First-principles data

r²SCAN ΔSCF run on low-density non-crystalline InGaZnO4 (mass density 4.75 g/cm³), O atom (neighbours Zn at 1.90 Å (which has 4 O), In at 2.07 Å (4 O), In at 2.15 Å (5 O); 2.91 Å from the defect) at an O vacancy holding two H (charge 0; as two H on metals; the missing O was bonded to 2 In and 1 Ga; nearest metals Ga at 1.9 Å, In at 2.3 Å, In at 2.3 Å, In at 3.5 Å and Zn at 4.0 Å) (remark: not checked against measurements; a learned potential made the glass) finished: core-level O 1s binding-energy shift (relative to its element's mean in the defect-free film) = -0.26 eV